Compound & Case & Method & Remark & Result \\
\hline
(0001)-oriented wurtzite Al$_{0.67}$Sc$_{0.33}$N between shorted (111)-oriented aluminum electrodes & 8 cation planes thick, ordered alloy with zigzag chains of the rarer cation, fcc Al strained to fit the film, abrupt single-domain model, polarized from bottom to top, with one N vacancy in the layer of cation plane 4 from the bottom, one per 55 Å², neutral cell & PBEsol on r²SCAN+rVV10 geometries & not checked against measurements; an electrode reconstructed & ΔE$_{vac}$ (ref. N$_2$, 0 K, uncorrected) 4.41 eV \\
wurtzite AlN(0001) slab between two MoSi$_2$(110) contacts held at equal potential & 8 cation planes thick, tetragonal MoSi2 strained to fit the film, abrupt single-domain model, polarized from bottom to top, with one N vacancy in the outermost layer at the top interface, one per 75 Å², neutral cell & PBEsol on r²SCAN+rVV10 geometries & not checked against measurements; an electrode reconstructed & ΔE$_{vac}$ (ref. N$_2$, 0 K, uncorrected) 3.20 eV \\
(0001)-oriented wurtzite AlN between shorted (110)-oriented tungsten electrodes & 8 cation planes thick, bcc W strained to fit the film, abrupt single-domain model, polarized from bottom to top, with one N vacancy in the layer of cation plane 2 from the bottom, one per 42 Å², neutral cell & r²SCAN+rVV10 & not checked against measurements & ΔE$_{vac}$ (ref. N$_2$, 0 K, uncorrected) 5.21 eV; defect-induced Bader electron gain of the bottom electrode's own atoms 0.53; excess Bader electron count due to the defect, summed over the top electrode's own atoms 0.01 \\
TiN/Al$_{0.67}$Sc$_{0.33}$N/TiN stack in short circuit ((0001)-oriented wurtzite film, Ti-terminated (111) electrodes) & 8 cation planes thick, ordered alloy with zigzag chains of the rarer cation, rock-salt TiN strained to fit the film, abrupt single-domain model, polarized from bottom to top, with one N vacancy in the layer of cation plane 4 from the bottom, one per 55 Å², neutral cell & r²SCAN+rVV10 & not checked against measurements; the electrode is strained by up to 5.6% & ΔE$_{vac}$ (ref. N$_2$, 0 K, uncorrected) 4.97 eV; defect-induced Bader electron gain of the bottom electrode's own atoms 0.22; excess Bader electron count due to the defect, summed over the top electrode's own atoms -0.01 \\
polar orthorhombic Hf$_{0.5}$Zr$_{0.5}$O$_2$(111) thin film (space group Pca2_1) with platinum (111) top and bottom electrodes shorted together & 6 cation planes thick, ordered alloy, fcc Pt strained to fit the film, abrupt single-domain model, polarization counted from cubic fluorite, polarized from bottom to top, with one O vacancy just under cation plane 2 from the bottom (by its place in the cubic fluorite), on a site that is fourfold in the bulk, one per 45 Å², neutral cell & PBEsol on r²SCAN+rVV10 geometries & not checked against measurements; an electrode reconstructed; includes a local reversal of the film's polarization & ΔE$_{vac}$ (ref. O$_2$, 0 K, uncorrected) 3.52 eV \\
polar orthorhombic Hf$_{0.5}$Zr$_{0.5}$O$_2$(111) thin film (space group Pca2_1) with iridium (111) top and bottom electrodes shorted together & 6 cation planes thick, ordered alloy, fcc Ir strained to fit the film, abrupt single-domain model, polarization counted from cubic fluorite, polarized from bottom to top, with one O vacancy just under cation plane 6 from the bottom (by its place in the cubic fluorite), on a site that is threefold in the bulk, one per 45 Å², neutral cell & LDA on r²SCAN+rVV10 geometries & not checked against measurements; the vacancy moved to another sort of site, and these values are for that one & ΔE$_{vac}$ (ref. O$_2$, 0 K, uncorrected) 3.56 eV \\
CoAl(110)/FE-Hf$_{0.5}$Zr$_{0.5}$O$_2$(001) (Pca2_1)/CoAl(110) junction at zero bias (short circuit) & 8 cation planes thick, ordered alloy, CsCl-type CoAl strained to fit the film, abrupt single-domain model, polarization counted from cubic fluorite, polarized from bottom to top, with one O vacancy in the outermost layer at the bottom interface, one per 79 Å², neutral cell & r²SCAN+rVV10 & not checked against measurements; the electrode is strained by up to 6.9% & ΔE$_{vac}$ (ref. O$_2$, 0 K, uncorrected) 4.17 eV; defect-induced Bader electron gain of the bottom electrode's own atoms 1.17; excess Bader electron count due to the defect, summed over the top electrode's own atoms -0.02 \\